Simulation summary

When Bi2TeSe2 (space group C2/m, No. 12) is calculated with LDA (remark: doubtful: it includes the strain energy of another functional's geometry), the alloy formation enthalpy from the R-3m parent compounds Bi2Te3 and Bi2Se3 is -6.292 meV atom⁻¹.
When Bi2Te2Se (space group Cm, No. 8) is calculated with HSE06+D3(BJ) (remark: doubtful: it includes the strain energy of another functional's geometry), the alloy formation enthalpy from the R-3m parent compounds Bi2Te3 and Bi2Se3 is 13.67 meV atom⁻¹.